Computed values

| Compound | Symmetry | Theory | Result |
|---|---|---|---|
| CaGe | Cmcm | r²SCAN | occupation n_4s per Ge atom 1.6; normalized first moment of the occupied Ge 4s projected density of states about E$_{F}$ -8.52 eV; occupation n_4p per Ge atom 3.6; normalized first moment of the occupied Ge 4p projected density of states about E$_{F}$ -2.47 eV |
| cubic Pb$_{2}$ScTaO$_{6}$ | - | r²SCAN | zz component of the Pb electric-field-gradient tensor in its principal axis system 0.00 ×10²¹ V/m²; zz component of the Sc electric-field-gradient tensor in its principal axis system 0.00 ×10²¹ V/m²; zz component of the Ta electric-field-gradient tensor in its principal axis system 0.00 ×10²¹ V/m²; zz component of the O electric-field-gradient tensor in its principal axis system -1.47 ×10²¹ V/m²; η$_{Q}$(O) 0.00; abs(C$_{Q}$) for O 0.911 MHz |
| MgNbNi$_{2}$ | P4/mmm | r²SCAN | zz component of the Mg electric-field-gradient tensor in its principal axis system -0.05 ×10²¹ V/m²; η$_{Q}$(Mg) 0.00; abs(C$_{Q}$) for Mg 0.256 MHz; position of the highest-frequency peak in the magnesium NQR spectrum 0.077 MHz; zz component of the Nb electric-field-gradient tensor in its principal axis system -2.08 ×10²¹ V/m²; η$_{Q}$(Nb) 0.00 |
| NbCuGe | I4/mmm | r²SCAN | formation energy per atom -0.33 eV atom⁻¹ |
| CaHfRh$_{4}$Si$_{4}$ | P4/mmm | r²SCAN | rigidity modulus 91.5 GPa; elastic modulus 232 GPa; Poisson coefficient 0.27; ρ 7.83 g/cm3; bulk modulus of elasticity 166 GPa; universal anisotropy index A^U 0.22 |
| FeRu$_{2}$(CO)$_{6}$Cl$_{6}$·8H$_{2}$O | P$\bar{1}$ | HSE | calculated minimum direct band gap 2.78 eV |
| Li3AlGeO5 | Pna21 | r²SCAN | Ge–O nearest-neighbor distance 1.72 angstrom; Al–O nearest-neighbor distance 1.76 angstrom; Li–O nearest-neighbor distance 1.88 angstrom |
| YMgCo | P$\bar{6}$2m | r²SCAN | V/N 20.6 Å3/atom |